orthorhombic Cu$_4$Tb$_3$Ge$_4$ (Immm, orthorhombic) / DFT-r2SCAN (remark: 4f levels left out) / computed bandgap energy: 0.00 eV
rhombohedral Fe$_4$Mn$_4$MgSr$_7$O$_{24}$ (R3m, rhombohedral) / DFT-r2SCAN / computed bandgap energy: 0.00 eV
monoclinic Ca$_{7}$Sn$_{16}$ReO$_{32}$ (Cm) / DFT-r2SCAN / computed bandgap energy: 0.71 eV
orthorhombic ordered Hf$_{0.5}$Ti$_{1.5}$N (Amm2, orthorhombic) / DFT-PBEsol / computed bandgap energy: 0.00 eV
triclinic Y$_{16}$MnW$_{7}$O$_{48}$ (P1) / DFT-HSE06 / computed bandgap energy: 1.97 eV
monoclinic Mo$_3$Bi$_{10}$O$_{24}$ (C2, monoclinic) / G0W0 with spin-orbit coupling / computed bandgap energy: 4.13 eV
Ta3In (P4/mmm) / DFT-r2SCAN / computed bandgap energy: 0.00 eV
tetragonal MoTl$_2$OF$_5$ (I4mm, tetragonal) / HSE06+D3 / computed bandgap energy: 3.10 eV
orthorhombic Bi$_5$Au$_3$Na$_2$ (Ibam, orthorhombic) / HSE06 with spin-orbit coupling / computed bandgap energy: 0.00 eV
alumotantite (TaAlO$_4$) / DFT-HSE06 / computed bandgap energy: 4.99 eV
triclinic Mo$_7$RhBa$_{24}$O$_{48}$ (P$\bar{1}$, triclinic) / DFT-HSE06 / computed bandgap energy: 1.69 eV
monoclinic TaMgLaCaO$_6$ (Pc, monoclinic) / r²SCAN+rVV10 / computed bandgap energy: 4.71 eV